First-principles data

crystal	symmetry	case	theory	mean outward shift of the defect site's first shell of neighbours [Å]	largest shift of a host atom [Å]
Ba₂O₉SrTi₃	Pmm2	neutral V_Ti (site 2 of 2), supercell of 30 atoms	DFT-PBE	0.183	0.295
H₂KNaS₂	Pm	neutral V_H (site 2 of 2), supercell of 36 atoms	DFT-PBE	-0.051	0.719
alpha-titanium	-	neutral V_Ti, supercell of 36 atoms	DFT-PBE	-0.013	0.044
GeSi₇	R3	neutral V_Ge, supercell of 32 atoms	DFT-PBEsol	-0.457	1.174
O₈Ti₃V	Pm	neutral Vac_Ti (site 1 of 3), supercell of 24 atoms	DFT-PBE	0.313	0.888
InGaAsSb	Pmm2	neutral Sb-on-As antisite, 32-atom cell	DFT-PBEsol	0.140	0.142
O₂PbSn	P4mm	neutral V_Sn, supercell of 32 atoms	rev-vdW-DF2	0.235	0.237
GeMg₅	R32	neutral V_Mg (next to 3 Ge and 9 Mg), supercell of 24 atoms	DFT-PBE	-0.028	0.162
Hf2W2AlC3	P-3m1	neutral W-on-Hf antisite (3-fold site), 48-atom cell	DFT-PBE	-0.060	0.200
NiPtTe₂	R3m	neutral V_Ni, supercell of 28 atoms	PBE+D3(BJ)	-0.330	0.500
wurtzite magnesium telluride	-	neutral V_Mg, supercell of 36 atoms	DFT (r2SCAN)	-0.050	0.130
stannite-type CuInSe₄Zn₂	-	neutral V_Zn, supercell of 32 atoms	DFT (r2SCAN)	-0.106	0.118